lanthanum disilicide [#141], 0.2 at.% excess La by RPBE + transition-state theory with r²SCAN vibrations (remark: the same calculation in r2SCAN missed its lab check on diffusion in compounds; leaves out a mechanism that could be faster; a lower path may exist) => E$_{a}$ of La net-transport diffusivity (not tracer) at 300 °C, ∥ c 3.88 eV, log₁₀(D$_{c}$ / cm² s⁻¹) for net La transport at 100 °C (non-tracer) -50.8, log₁₀(D$_{c}$ / cm² s⁻¹) for net La transport at 300 °C (non-tracer) -32.5, log₁₀(D$_{c}$ / cm² s⁻¹) for net La transport at 400 °C (non-tracer) -27.5